Simulation summary

* Ti5Re4 [P-3m1], interstitial O: r2SCAN binding energy E_b of one inserted O atom 3.18 eV, relaxation volume of one O interstitial 5.2 Å^3, total magnetic moment of the cell with one extra O atom relative to the pristine cell 0.00 Bohr magnetons